formula  space group  theory  result
Mn3(PO4)2 (manganese(II) phosphate)  P2_1/c, no. 14  r2SCAN+U  gap slope with pressure -5.7 meV/GPa; theoretical gap slope with log volume 0.48 eV; log moment slope with log volume 0.06; hydrostatic bulk modulus 83.5 GPa
La2Co4InGe3  P-4m2, no. 115  r2SCAN  electrons per atom (filled shells, Ge 4p) 3.1; band centre from the Fermi level (filled shells, Ge 4p) -3.09 eV
Cs2YCuI6  C2/m  r2SCAN+rVV10  formation energy -1.38 eV per atom
Zr6RuO  P-1  r2SCAN  shear modulus 65.3 GPa; Young's modulus 167 GPa; Poisson ratio 0.28; density 7.19 g/cm³; hydrostatic bulk modulus 128 GPa; universal anisotropy index 0.32
SrTa2V2O11  Cm, no. 8  r2SCAN  gap slope with pressure 28.7 meV/GPa; theoretical gap slope with log volume -2.31 eV; theoretical least direct gap slope with log volume -2.31 eV; hydrostatic bulk modulus 80.6 GPa
ZrPdZn  Cmcm, no. 63  r2SCAN  interband ε2 (0.5 eV) 50; interband ε2 (0.75 eV) 40; interband ε2 (1 eV) 36; interband ε2 (1.25 eV) 28; interband ε2 (1.5 eV) 23; interband ε2 (2 eV) 16
K3GaF6  P21/c  r2SCAN  electron mass (at 25° from the normal to the ab plane) 0.57 m_e; electron mass (across that direction) 0.56 m_e
LaNi2SbP  P4/nmm, no. 129  r2SCAN  theoretical band gap with spin-orbit coupling 0.00 eV